1. Cu2ZnSiTeS3 in P1, (100) surface: r²SCAN+rVV10 surface formation energy 0.56 J m⁻²
2. ilmenite-type MgGeO3: r²SCAN, without spin-orbit coupling, over all directions electron effective mass m* 0.37 m₀
3. La3Mg7In4 in C2/m: r²SCAN+rVV10 elongation of the Wulff polyhedron 1, flatness of the Wulff construction 1.086, fraction of the Wulff shape covered by the predominant {hkl} family 16 %, weighted surface energy of the Wulff shape 1.03 J m⁻², nanoparticle formation energy (size 5 nm) -0.184 eV/atom, sphericity Ψ of the equilibrium particle shape 0.96
4. Sr3AlGe2 in Pnma, (001) surface: DFT-r2SCAN surface formation energy 0.63 J m⁻²
5. Ca2Pd6Be in Fm-3m: DFT-r2SCAN K0 112 GPa
6. HgZn3Se4 in Pmn21, Sn on Se's site: r²SCAN+rVV10, against HSE06's band edges donor ionization energy ΔED from the conduction band edge 0.29 eV, energy of the defect's acceptor level (E_VBM = 0) 1.40 eV, deepest defect level measured from the nearest band edge 0.29 eV
7. MgMnHf2O6 in R3: r²SCAN+U ΔHf -3.30 eV/atom
8. Rb2Te3 in Pnma: r²SCAN+rVV10 volumetric mass density 4.60 g/cc, E_compound − E_competing phases -22 meV per atom, cohesive energy Ec 2.71 eV/atom